Simulation summary

## gaseous NbEtF4⁺, doublet, cation of: ethyltetrafluoroniobium
ωB97X-D3(BJ) results
energy of zero-point vibrations: 1.976 eV